Calculated properties

compound & symmetry & case & theory & remark & result \\
\hline
PtHo$_{3}$(010) surface & Pnma & outermost layer Ho, subsurface HoPt & r2SCAN & - & outward relaxation of surface Ho atoms relative to the slab center -0.21 Å \\
monoclinic HfO$_{2}$ & P2$_{1}$/c & Si$_{Hf}$–Si$_{Hf}$ pair & HSE06 & some electrons of Si_Hf–Si_Hf(-4) may be the host's own; Si_Hf–Si_Hf(-4) may not be converged & (2−/4−) CTL above the VBM 5.42 eV; (2−/4−) CTL below the CBM 0.27 eV \\